DFT results

Fe₃CrZr₂ (R3̄m) was studied in HSE06 hybrid DFT (remark: not the ground state), where its magnetic moment equals 1.52 μB per atom. Within HSE06 hybrid DFT, AgVO3 (R-3) is found to have a formation enthalpy of -1.68 eV per atom.